First-principles data

crystal; symmetry; method; remark; result
Mg3Ru2; P4_132; r2SCAN meta-GGA; -; formation energy per atom -0.14 eV per atom
TiCu4Al; Cmmm; r2SCAN meta-GGA; -; "G 61 GPa; Young's modulus 162 GPa"
NdCo12B6(02-21) slab; R-3m; r2SCAN meta-GGA; -; E_vac − E_F 4.14 eV
hafnium indium carbide MAX phase; P6_3/mmc; r2SCAN meta-GGA; -; cell volume per atom 17.6 Å^3/atom
YBiO3; R3c; r2SCAN+rVV10; -; cell volume per atom 15.5 Å^3/atom
Mg30NbVO32; P4/mmm; r2SCAN+DMFT at 600 K, paramagnetic; -; "max. local √⟨m_z²⟩ (DMFT) 2.99 μB; largest long-lived local moment along one axis in paramagnetic DMFT 2.92 μB; paramagnetic DFT+DMFT gap 2.83 eV"
Sr2Cu6As5; I4/mmm; r2SCAN meta-GGA; -; formation energy per atom -0.47 eV per atom
Co3Zn5; Cmmm; the RPA on formation and cohesion (on r2SCAN's orbitals); -; RPA cohesive energy 2.16 eV per atom
Y2NiRu3; R-3m; r2SCAN meta-GGA; -; compression modulus 166 GPa
Sr2LuOsO6; P2_1/c; r2SCAN meta-GGA; -; cell volume per atom 13.4 Å^3/atom
MnPd5H4; Cmmm; r2SCAN meta-GGA; -; compression modulus 160 GPa
ThFe4Co(11-20) slab; P-6m2; r2SCAN meta-GGA; -; E_vac − E_F 3.81 eV
nonacobalt octasulfide(210) slab; Fm-3m; r2SCAN meta-GGA; -; E_vac − E_F 4.82 eV
sodium ditelluride; P6_3/mmc; HSE06 hybrid DFT; -; cell volume per atom 32.3 Å^3/atom
Ba2Mg(CO3)3(10-12) slab; P31c; r2SCAN meta-GGA; perhaps lowered by a distortion; E_surf 0.62 J/m²
ZnIn2SnP4(211) slab; I-42m; r2SCAN+rVV10; -; E_surf 0.96 J/m²
Ag3SbO4; P-3m1; HSE06 hybrid DFT; -; theoretical bandgap energy 0.95 eV
SbO(PO4); C2/c; the RPA on formation and cohesion (on r2SCAN's orbitals); -; "RPA-calculated E_form -1.91 eV per atom; RPA cohesive energy 4.53 eV per atom"
sarcopside-type nickel(II) phosphate; P2_1/c; r2SCAN+U; -; formation energy per atom -2.00 eV per atom
KGe3As3; Pnma; r2SCAN+rVV10; -; formation energy per atom -0.25 eV per atom
Mn2Fe3Al4; P-3m1; r2SCAN meta-GGA; -; formation energy per atom -0.23 eV per atom
monazite-type lanthanum chromate(V); -; HSE06 hybrid DFT; -; "HSE06 Young's modulus 113 GPa; G 43 GPa; bulk modulus 103 GPa; minimum shear modulus 28.3 GPa"
Ga2GeTe; I-42d; G0W0 from r2SCAN (with r2SCAN's spin-orbit coupling added); -; "theoretical direct bandgap E_g,dir (G0W0 with SOC) 0.90 eV; theoretical direct QP gap minus fundamental QP gap (G_0W_0, SOC included) 0.00 eV"
MgBeSi2P4; I-4; r2SCAN meta-GGA; the crystal is unstable; negative of the reaction energy for O2 uptake 10.09 eV per molecule